{"formula": "Ru", "sg": "P63/mmc", "case": "pair of substitutional molybdenum (replacing ruthenium) and interstitial carbon atoms, supercell of 96 sites, pair distance 4.53 Å, 1 shared host neighbour, C with 6 neighbouring Ru", "xc": "DFT-r2SCAN", "change in the relaxation volume on pairing [Å³]": 0.0, "largest displacement of a host atom [Å]": 0.12, "Bader charge of Mo [e]": 0.82, "shortest Mo-Ru distance [Å]": 2.60, "displacement of Mo off the lattice site [Å]": 0.04, "Bader charge of C [e]": -0.83}